First-principles data

Compound; Symmetry; System; Theory; Result
tetragonal Co4Pd4Zn; No. 139; (301) surface; DFT (r2SCAN); work function 4.78 eV
monoclinic K2Ba6Cr2ZrTiRu4O24; No. 12; -; DFT (r2SCAN); volume 12.7 A^3/atom
orthorhombic CaMg(BO3)F; No. 62; -; DFT (r2SCAN); volume 11.2 A^3/atom
Nb2Ni3P4; C2/m; -; r2SCAN+rVV10; "theoretical density 6.47 g/cc; energy above the convex hull of competing phases 40 meV/atom; cohesive energy 5.48 eV/atom; density of states at the Fermi level 0.37 per eV per atom"